Computed values

According to PBE0-D3(BJ)//ωB97X-D3(BJ), the gas-phase DEA reaction Ge(O)H + e⁻ → GeO⁻ + H (remark: not checked against measurements) has a thermochemical threshold energy at 0 K of 0.39 eV. At the DFT-r2SCAN level, Al-site Sn (Sn_Al) in AlN (net charge +1 e) shows a distance from Sn to N (the 3 nearest N) of 2.03 Å, a stretching force constant between Sn and N (the 3 nearest N) of 13.8 eV/Å², a distance from Sn to N (the 4th nearest N) of 2.05 Å and a stretching force constant between Sn and N (the 4th nearest N) of 12.2 eV/Å². At the HSE06-D3(BJ)//r2SCAN+rVV10 level, RuO4 adsorbed on β-Si3N4(0001) with 6.0 Si-H and 6.0 NH per nm² (1.50 nm² cell) (remark: not checked against measurements; an electron probably moves on adsorption) shows a molecular adsorption energy (negative if bound) of -0.53 eV. At the r2SCAN-D4//ωB97X-D3(BJ) level, the gas-phase ligand exchange Cu(iPr-amd) + AlCl3 → CuCl + Al(iPr-amd)Cl2 (iPr-amd: N,N'-diisopropylacetamidinate) (remark: not checked against measurements) shows a transition-state enthalpy at 298 K (relative to the separated reactants, singlet path, step 2 of 2) of -235.5 kJ/mol. At the CCSD(T)//ωB97X-D3(BJ) level, the homogeneous gas-phase silylation step HfI4 + SiH4 → Hf(SiH3)I3 + HI (remark: not checked against measurements) shows a reaction enthalpy at 298 K of 191.7 kJ/mol. At the r2SCAN+rVV10//rev-vdW-DF2 level, the reaction Ru(hfac)(CO)* → Ru(hfac)* + CO* on Ru(0001) (hfac: hexafluoroacetylacetonate) (remark: this method puts whole depositions too far uphill) shows a reaction energy (each species adsorbed separately) of -0.06 eV. At the ωB97M-V//ωB97X-D3(BJ) level, H-atom loss on electron ionization of gaseous SnH2 (products: SnH⁺ + H + 2 e⁻) (remark: not checked against measurements) shows a thermochemical threshold energy at 0 K of 9.85 eV. At the DD-PBE0 + transition-state theory with r2SCAN prefactors level, H_i in a-InGaZnO4 (168-atom model no. 8) (remark: a learned potential made the glass; the activation energy is too high, to judge by measurements; corrected for the glass's own relaxation) shows an activation energy of the defect's diffusivity (charge +1, 100 to 400 °C) of 1.31 eV and a log10 of the diffusivity's Arrhenius prefactor in cm²/s (charge +1, 100 to 400 °C) of -1.9.